{"formula": "bare Ge(100), with buckled dimers (p(2×2))", "case": "recoil ejection of Ge from the surface, kick along the outward normal to the Ge atom, which has 4 Ge-Ge bonds to the surface and lies 1.62 Å below the highest atom, 1.28 nm² cell at 0 K, one trajectory after a recoil of 9.06 eV", "xc": "r2SCAN molecular dynamics", "peak restoring force on Ge [eV/Å]": 3.66, "upward displacement of the Ge atom at maximum force [Å]": 0.77, "exit angle relative to the surface normal as the germanium breaks free [°]": 49, "lateral kinetic energy of the Ge atom as it clears the surface [eV]": 0.35, "substrate kinetic energy as the germanium atom escapes from the surface [eV]": 0.81, "maximum displacement magnitude among slab atoms when the Ge recoil has just cleared the surface [Å]": 1.92}
{"formula": "pristine (100)-oriented Si0.5Ge0.5 surface with p(2×2)-ordered asymmetric dimers", "case": "recoil ejection of Ge from the surface, kick along the outward normal to the Ge atom, which has 2 Ge-Ge and 1 Ge-Si bonds to the surface and is outermost, 1.22 nm² cell at 0 K, one trajectory after a recoil of 7.518 eV", "xc": "r2SCAN molecular dynamics", "peak restoring force on Ge [eV/Å]": 3.23, "upward displacement of the Ge atom at maximum force [Å]": 1.12, "exit angle relative to the surface normal as the germanium breaks free [°]": 52, "lateral kinetic energy of the Ge atom as it clears the surface [eV]": 0.57, "substrate kinetic energy as the germanium atom escapes from the surface [eV]": 0.55, "maximum displacement magnitude among slab atoms when the Ge recoil has just cleared the surface [Å]": 0.86}